K2NiF4-type rubidium tetrachlorocadmate, neutral Cd vacancy, 35-atom simulation cell
functional: MS2
net spin moment of the cell: 2 μB
largest spin moment on one atom: 0.219 μB

lithium selenide (space group Immm, no. 71), neutral F interstitial defect, +0.5% biaxial strain in the (110) plane, 24-atom supercell
functional: PBE
net spin moment of the cell: 1 μB
largest spin moment on one atom: 0.389 μB

rhombohedral lanthanum oxyfluoride, neutral F vacancy, 24-atom simulation cell
functional: r²SCAN
net spin moment of the cell: 1 μB
largest spin moment on one atom: 0.045 μB

molybdenum trioxide-II, substitutional N on the O site (2-fold site), with 16.7% nitrogen
functional: LDA
net spin moment of the cell: 0.967 μB
largest spin moment on one atom: 0.273 μB

InAl$_{5}$N$_{6}$ (space group Cm, no. 8), neutral Al vacancy (site 3 of 5), 24-atom simulation cell
functional: PBE
remark: doubtful
net spin moment of the cell: 3 μB

Cs2PdF6 (space group Fm-3m), Au substituting for Pd, 1 in 4
functional: r²SCAN
net spin moment of the cell: 1 μB
largest spin moment on one atom: 0.429 μB

Mg$_{2}$SnSiO$_{6}$ (space group R3, no. 146), substitutional Au on the Mg site (site 1 of 2), 1 of 8 replaced
functional: PBEsol
net spin moment of the cell: 0.999 μB
largest spin moment on one atom: 0.497 μB

barium peroxide (space group Pnma, no. 62), substitutional F on the O site (site 2 of 2), 1 of 16 replaced
functional: PBE+D4
net spin moment of the cell: 1 μB
largest spin moment on one atom: 0.305 μB

Y$_{2}$Sc$_{2}$AlN$_{5}$ (space group R3m, no. 160), substitutional C on the N site (next to 3 Al and 3 Y), with 20% carbon
functional: r²SCAN
remark: doubtful
net spin moment of the cell: 0.929 μB

MgCdTe$_{2}$ (space group R3m, no. 160), substitutional Ga on the Mg site, +0.75% biaxial strain in the (0001) plane (cubic {111}), 1 in 7 substituted
functional: mBJ
net spin moment of the cell: 0.937 μB
largest spin moment on one atom: 0.252 μB

ScBiAl$_{2}$O$_{6}$ (space group R3, no. 146), substitutional Ge on the Bi site, 1 of 4 replaced
functional: mBJ
net spin moment of the cell: 1 μB
largest spin moment on one atom: 0.437 μB

Al$_{2}$SeS, neutral Al vacancy (next to 1 Al and 3 Se) in a sheet, 36-atom simulation cell
functional: PBEsol
net spin moment of the cell: 1 μB
largest spin moment on one atom: 0.047 μB

GaAlO$_{3}$ (space group Cm, no. 8), substitutional N on the O site (next to 3 Ga), with 16.7% nitrogen
functional: LDA
net spin moment of the cell: 1 μB
largest spin moment on one atom: 0.712 μB

CdHgZn$_{2}$S$_{4}$ (space group P3m1, no. 156), substitutional Mn on the Zn site (site 2 of 2), 1 of 8 replaced
functional: PBEsol
net spin moment of the cell: 5 μB
largest spin moment on one atom: 3.973 μB

InGaAl2O6 (space group R3), N substituting for O (3-fold site), 16.7% N
functional: PBE
net spin moment of the cell: 1 μB
largest spin moment on one atom: 0.517 μB

B$_{2}$PSb (space group P3m1, no. 156), neutral native P interstitial, 36-atom simulation cell
functional: PBEsol
remark: doubtful: the moment doesn't fit the electron count, so bands are partly filled on this k-mesh
net spin moment of the cell: 0.851 μB
largest spin moment on one atom: 0.288 μB

K$_{2}$As$_{2}$SnS$_{6}$ (space group P$\bar{3}$, no. 147), neutral K vacancy, 33-atom simulation cell
functional: LDA
remark: doubtful
net spin moment of the cell: 0.002 μB
largest spin moment on one atom: 0.000 μB

CdPSe$_{3}$ (space group R$\bar{3}$, no. 148), substitutional S on the P site, with 25% sulfur
functional: rev-vdW-DF2
remark: doubtful
net spin moment of the cell: 0.252 μB
largest spin moment on one atom: 0.042 μB

HfZr$_{2}$S$_{6}$ (space group P$\bar{3}$m1, no. 164), substitutional Bi on the Hf site, 1 of 4 replaced
functional: PBEsol
remark: doubtful
net spin moment of the cell: 0.000 μB
largest spin moment on one atom: 0.000 μB

SiGe5N8 (space group I-4), Ga substituting for Ge (site 2 of 2), 20% Ga
functional: PBEsol
net spin moment of the cell: 0.995 μB
largest spin moment on one atom: 0.062 μB

MgZnO$_{2}$ (space group R$\bar{3}$m, no. 166), neutral F interstitial defect, 28-atom simulation cell
functional: AM05
net spin moment of the cell: 1 μB
largest spin moment on one atom: 0.470 μB

In$_{3}$PAs$_{2}$ (space group I$\bar{4}$m2, no. 119), neutral As vacancy, -1.5% biaxial strain in the (001) plane, 30-atom supercell
functional: HSE06
remark: doubtful
net spin moment of the cell: 1 μB

Hf$_{3}$TiO$_{8}$ (space group I$\bar{4}$2m, no. 121), neutral H interstitial defect, 24-atom simulation cell
functional: LDA
net spin moment of the cell: 0.999 μB
largest spin moment on one atom: 0.481 μB

CoNi$_{3}$Al$_{4}$ (space group Im$\bar{3}$m, no. 229), substitutional Sn on the Al site, 1 of 16 replaced
functional: PBEsol
remark: doubtful
net spin moment of the cell: 2.132 μB

InGa2P3 (space group P63mc), neutral In vacancy, 36-atom cell
functional: PBEsol+D3(BJ)
remark: doubtful
net spin moment of the cell: 0.125 μB
largest spin moment on one atom: 0.041 μB

MgZn$_{2}$O$_{3}$ (space group I$\bar{4}$m2, no. 119), neutral Zn vacancy, 30-atom simulation cell
functional: vdW-DF-cx
net spin moment of the cell: 2 μB
largest spin moment on one atom: 0.317 μB

In$_{5}$P$_{3}$As$_{2}$ (space group I$\bar{4}$m2, no. 119), substitutional Si on the In site (site 2 of 3), with 20% silicon
functional: PBE
remark: doubtful
net spin moment of the cell: 0.333 μB
largest spin moment on one atom: 0.085 μB

Ga$_{5}$NP$_{4}$ (space group R3m, no. 160), neutral P vacancy (site 3 of 4), 30-atom simulation cell
functional: LDA
remark: doubtful
net spin moment of the cell: 0.000 μB
largest spin moment on one atom: 0.000 μB

WMoS2Te2 (space group P-6m2), P substituting for S, 1 in 8
functional: PBE
remark: doubtful
net spin moment of the cell: 0.000 μB
largest spin moment on one atom: 0.000 μB

LiSbSe$_{2}$ (space group P2$_{1}$/m, no. 11), substitutional Ge on the Sb site, with 25% germanium
functional: PBE+D3
remark: doubtful: the moment doesn't fit the electron count, so bands are partly filled on this k-mesh
net spin moment of the cell: 0.694 μB
largest spin moment on one atom: 0.072 μB

MnZnSe$_{2}$ (space group R3m, no. 160), neutral Se vacancy (next to 3 Mn and 1 Zn), 28-atom simulation cell
functional: PBE
remark: not the ground state
net spin moment of the cell: 35 μB
largest spin moment on one atom: 4.729 μB

W$_{3}$S$_{4}$Se$_{2}$ (space group Cm, no. 8), neutral W-on-Se antisite (site 2 of 2), 27-atom simulation cell
functional: LDA
net spin moment of the cell: 2 μB
largest spin moment on one atom: 1.147 μB